Simulation summary

Within ωB97M-V//ωB97X-D3(BJ), the gas-phase dissociation Me2C=CH2⁺ → CH3CCH2⁺ + CH3 (parent molecule: isobutene) (remark: not checked against measurements) is found to have a dissociation energy at 0 K of 2.65 eV. hydrogen transfer from CH₂CCHC* to the Sc/Si-terminated ScSi(010) surface (c < a < b axis convention) to give CH₂CCC* and H* was studied in r2SCAN+rVV10//rev-vdW-DF2 (remark: not checked against measurements), where its reaction energy (each species adsorbed separately) equals 0.20 eV. The point defect Na_Ga in β-gallium oxide (Wyckoff position 4i, 6-fold coordinated by O at 1.99 Å on average, Δμi = 0 for all elements (elemental references)) was studied in HSE (remark: not checked against measurements), where its formation energy with Fermi level in mid gap equals 4.42 eV, its most stable charge with Fermi level in mid gap equals -2 e, its formation energy with Fermi level at valence band top (charge +3) equals 5.01 eV, its formation energy with Fermi level at valence band top (charge +1) equals 5.70 eV, its formation energy with Fermi level at valence band top (charge -1) equals 7.20 eV and its formation energy with Fermi level at valence band top (charge -2) equals 8.65 eV. An O atom (neighbours In at 2.11 Å (which has 6 O), In at 2.12 Å (5 O), In at 2.25 Å (5 O), In at 2.26 Å (6 O)) in indium gallium oxide (amorphous, 3 In per 1 Ga) (undefected host, quenched structure no. 1) was studied in r2SCAN ΔSCF (remark: not checked against measurements; a learned potential made the glass), where its core-level O 1s binding-energy shift (relative to its element's mean in the defect-free film) equals 0.19 eV. Within r2SCAN + Boltzmann transport with a constant relaxation time, strontium subnitride in R-3m (after r2SCAN structural relaxation) (remark: this method missed its lab check on Hall coefficients for a constant mean free path; without dispersion, so weakly bound layers or chains may lie too far apart; so anisotropic that a polycrystal's value can lie far from the mean) is found to have an ordinary weak-field Hall coefficient at 295 K (negative if electron-like) (field along a) of -8.41 ×10⁻¹⁰ m³/C, an ordinary weak-field Hall coefficient at 295 K (negative if electron-like) (field along c) of -5.87 ×10⁻¹⁰ m³/C and an ordinary weak-field Hall coefficient at 295 K (negative if electron-like) (averaged over directions) of -7.56 ×10⁻¹⁰ m³/C. Within r2SCAN + T-matrix and Boltzmann transport, the point defect Liᵢ in boron nitride in F-43m (1E20 defects/cc, defect charge +1, free-carrier scattering off) (remark: this method missed its lab check on dopants that give free carriers; the defect's scattering is probably a little low) is found to have a lattice thermal conductivity at 300 K (with only the defect's force-constant change, as if it had no mass) of 637 W/(m K). Within ωB97M(2)//PBE0-D3(BJ), the gas-phase reaction [V(iPr)4]2 → 2 V(iPr)4 (remark: not checked against measurements; a ground state's spin is unsure; the dimer is a loose pair) is found to have a dissociation enthalpy at 298 K of 15.4 kJ/mol. A Si atom (bonded to 1 O at 1.66 Å and 4 C at 1.87 to 2.01 Å; bonded to the added C; 0.3 Å into the 4H-SiC from the interface at the C face (000-1) of 4H-SiC) at interstitial C (charge -1; spin moment 1 μB; 2.2 Å into the 4H-SiC from the interface at the C face (000-1) of 4H-SiC) in a stack of SiO₂/4H-SiC (polar faces) was studied in HSE (remark: one small model of the interface), where its intrinsic-atomic-orbital (IAO) charge of Si (ground state) equals 1.31 e.